DFT results

At the DFT-PBEsol level, Ca3Pt7Cu2 (space group C2/m) shows a N(E) within ~0.4 eV of EF of 0.555 states/eV per atom.

According to DFT-PBEsol, the (11-20) surface of Hf3ZrC2Sn2 (space group P3m1) (8.3 Å film) has a WF of 3.7 eV.

According to MACE-MPA-0 (machine-learned potential), the Pt-Cu-Al compound Pt₂CuAl (space group I4/mmm) has an atomic volume of 14 Å³ per atom.

At the DFT-PBEsol level, Sc3SiC (space group Pm-3m) shows an E_form of -0.8 eV per atom.

At the DFT (r2SCAN) level, sodium lithium tin bromide (NaLiSn₂Br₆) (space group R3) shows a cell length a of 7.493 Å and a lattice constant c of 20.03 Å.

At the HISS level, a (100) slab of strontium indium aluminum telluride (SrInAlTe₄) (≈12-Å-thick layer, indices in the ordered crystal's lattice basis) shows an electron affinity (EA) of 4.1 eV.

At the DFT-PBEsol level, the point defect Sn_Mg in NiAs-type magnesium telluride (space group P6₃/mmc) (1 of 24 replaced) shows a cell length a of 4.189 Å, a lattice constant c of 6.857 Å, a mean distance between the dopant and its 6 nearest neighbours of 3.067 Å and a per-atom volume change ΔV/V0 of 1.152 %.

In the lab, undoped AlN (P63mc) shows a band gap of 6.02 eV. At the r²SCAN+rVV10 level, the point defect Ru_Al in 2H-aluminium nitride (1 of 36 replaced) shows a computed widest DOS gap near the Fermi level EF of 1.534 eV and a computed HOMO-LUMO gap of 0.000 eV.

According to DFT-PBEsol, the (110) surface of Mg2AuSn (space group P4/mmm) (11.5 Å film) has a surface energy per unit area of 0.8 J/m2.

At the hybrid DFT (HSE06) level, the (100) surface plane of Cs₂TiBr₅I (space group I4mm) (3.8 Å thick) shows a computed bandgap energy of 2.6 eV.

According to DFT (r2SCAN), the point defect Si_Bi in lanthanum bismuth aluminum oxide (LaBiAl₂O₆) (space group Imm2) (1 of 4 replaced) has a cell spin magnetic moment of 1 μB.

At the DFT (r2SCAN) level, the (10-10) surface of AgCuF6 (space group R-3) (4.5 Å film) shows a magnetic moment per atom of 0.0 μB per atom.

According to DFT (r2SCAN), a neutral Ni-on-Ge antisite in Mn2Ni3Ge (space group R-3m) (24-atom cell) has a N(E) within ~0.4 eV of EF of 0.641 states/eV per atom, a spin polarization around the Fermi energy of -33.35 %, a cell spin magnetic moment of 37.26 μB and a largest atomic spin magnetic moment of 4.036 μB.

At the DFT (r2SCAN) level, the Sc-Nb-Pd compound ScNbPd₆ (space group P4/mmm) shows a N(E) within ~0.4 eV of EF of 0.427 states/eV per atom.

At the hybrid DFT (HSE06) level, the point defect V_Ir⁰ in Mg-Ir-Ag-In compound MgIrAgIn (space group F4̄3m) (32 atoms per supercell) shows a N(E) within ~0.4 eV of EF of 0.292 states/eV per atom.

According to hybrid DFT (HSE06), the (010) surface plane of Mn-Ni compound MnNi₅ (space group Cmmm) (15.7 Å thick) has a computed bandgap energy of 0.0 eV.

According to BEEF-vdW, the Rh-Co-Ni-Al compound RhCoNiAl₃ (space group P4mm) has a N(E) within ~0.2 eV of EF of 0.402 states/eV per atom, a spin polarization around the Fermi energy of 16.34 % and a largest atomic spin magnetic moment of 0.499 μB.

According to DFT (LDA), the (110) surface plane of Mg-Ni-Al compound MgNi₂Al (space group Fm3̄m) (8.3 Å thick) has a WF of 4.2 eV.

At the PBE0@PBE level, the (010) surface plane of gallium aluminum nitride (Ga₃AlN₄) (space group Cm) (4.7 Å thick) shows an ionization energy of 6.7 eV.

According to HISS, the (11-20) surface of ZrNb3C3 (space group R3m) (4.7 Å film) has a WF of 3.4 eV.

At the SevenNet-0 (machine-learned potential) level, the point defect K_Na in sodium silver phosphide (Na₂AgP) (space group Cmcm) (1 of 16 replaced) shows a substitution energy of 0.1 eV.

According to r²SCAN+D3(BJ)-ATM, P substituting for S in FrNa2AsS4 (space group I-42m) (1 in 16) has a cell spin magnetic moment of 1 μB and a largest atomic spin magnetic moment of 0.435 μB.

At the DFT-PBEsol level, a (100) film of Na2Tl3Br5 (about 13 Å thick (on the ordered crystal's own axes), with In for the outermost Tl) shows an average nearest-neighbor distance of 2.952 Å, a thickness excluding van der Waals radii of 11.28 Å and a nearest-neighbour separation between a substitutional atom and the host film of 2.944 Å.

According to MS-PBEl, a two-dimensional crystal of AgP₂F₁₂ has a WF of 9.5 eV.

At the hybrid DFT (HSE06) level, TiNb3Co4Si4 (space group Pm) shows a N(E) within ~0.4 eV of EF of 0.394 states/eV per atom and an enthalpy of mixing ΔH_mix from the R3̄m end members NbCoSi and TiCoSi of 1.759 meV atom⁻¹.

At the r²SCAN+D3(BJ) level, a two-dimensional crystal of barium bismuth oxide (BaBi₂O₄) (space group R3̄m) (3 layers thick) shows an ionization energy of 4.7 eV.

According to hybrid DFT (HSE06), the (11-20) surface of AlNbCN (space group P3m1) (9.7 Å film) has a computed bandgap energy of 0.0 eV.

At the HISS level, the (010) surface plane of strontium copper cobalt fluoride (SrCuCo₂F₈) (space group Cmmm) (3.6 Å thick) shows a magnetic moment per atom of 0.6 μB per atom.

At the DFT-PBEsol level, the Mg-Ag-Al compound Mg₃Ag₄Al (space group I4/mmm) shows a N(E) within ~0.4 eV of EF of 0.240 states/eV per atom.

At the DFT (r2SCAN) level, the (112̄0) surface plane of Ti₂GeN (space group R3̄m) (9.0 Å thick) shows an average nearest-neighbor distance of 2.189 Å, a geometric slab thickness excluding atomic radii of 7.460 Å and a closest atom–atom distance of 1.969 Å.

At the DFT (LDA) level, the (110) surface of VWPd4 (space group P4/mmm) (7.7 Å film) shows a N(E) within ~0.2 eV of EF of 0.991 states/eV per atom.

According to vdW-DF, the (010) surface of Mg5SSe4 (space group Immm) (5.4 Å film) has an ionization energy of 5.4 eV.